First-principles data

With WC, we obtain for Sr2RuO2S2 (I4/mmm, no. 139) (+1.5% biaxial strain in the (110) plane) a DOS near EF (about ±0.2 eV) of 0.499 states/eV per atom, a spin polarization around the Fermi energy of -41.38 % and a highest spin magnetic moment among all atomic sites of 1.232 μ_B. With MACE-MPA-0 (machine-learned potential), we obtain for Mg4PdO6 (R-3c, no. 167) (remark: without LO-TO splitting) a highest phonon wavenumber at q = 0 (without LO–TO splitting) of 640 1/cm.